Simulation summary

rVV10 gives trigonal MgGe₂ZrO₅ (P3m1) (-0.75% (0001) biaxial strain) a V/N of 15 Å³ per atom. PET-OMAD-S (machine-learned potential) gives hexagonal Rb₅NaSe₃ (P6̄2m) a V/N of 40 Å³ per atom. MACE-MPA-0 (machine-learned potential) predicts that orthorhombic K₃TaNb₂O₉ (Amm2) (+3% (100) biaxial strain) has a strain energy per atom of 9.682 meV atom⁻¹ and an avg. in-plane stress (+ = tension) of 3.269 GPa. DFT-r2SCAN predicts that CaIrO3-type Ga2O3 (Cmcm) (remark: doubtful: it includes the strain energy of another functional's geometry) has a heat of formation of -1.8 eV atom⁻¹. When Ga2O3 (β, C2/m) is measured, the formation enthalpy is -260.3 kcal/mol (298 K). PBE+D3(BJ) predicts that tetragonal CdSnO₂ (P4/nmm) (at a pressure of 0.5 GPa) has a computed lowest direct band-gap energy E_dir of 1.322 eV. DFT-PBE predicts that tetragonal Ta₃W₂Cr₃N₄ (P4mm) has a V/N of 11 Å³ per atom. DFT-r2SCAN predicts that monoclinic CdZnO₂ (Cm) (-3% (001) biaxial strain) has a computed lowest direct band-gap energy E_dir of 0.370 eV. SevenNet-0 (machine-learned potential) gives tetragonal PtPdNi₂ (I4/mmm) an arithmetic mean of the Voigt and Reuss shear moduli of 58.11 GPa, a Young's modulus (Voigt–Reuss–Hill average) of 159.6 GPa, an elastic modulus C11 of 262.1 GPa, an elastic modulus C12 of 177.9 GPa, an elastic modulus C13 of 197.2 GPa and an elastic modulus C33 of 226.2 GPa. PET-OMat-S (machine-learned potential) gives orthorhombic BaTiO₃ (Amm2) (uniaxially strained by +3% along [010], zero transverse strain) a softest optical mode frequency at q = 0 (negative if unstable) of 60.19 1/cm. DFT-r2SCAN gives Ti2Pt2GeSi (Pmn21) (-0.5% uniaxial strain along [010]) a unit cell dimension a of 3.842 Å, a cell length b of 6.367 Å, a lattice parameter c of 7.436 Å, a density ρ of 10.71 g/cm^3, a mean nearest-neighbour distance of 2.493 Å and a minimum first-shell distance around Ti of 2.644 Å. DFT-r2SCAN predicts that monoclinic Ag₃CuNi₂Sn₂ (Pm) (+2% [001] uniaxial strain) has a unit cell dimension a of 5.090 Å, a cell length b of 4.429 Å, a lattice parameter c of 5.684 Å, a density ρ of 9.618 g/cm^3, a mean nearest-neighbour distance of 2.675 Å and a minimum first-shell distance around Cu of 2.667 Å. vdW-DF-C09 predicts that monoclinic ScTaO₄ (Pc) (at a pressure of 6 GPa) (remark: doubtful) has a reciprocal of the direction-averaged inverse hole effective mass of 1.742 m0.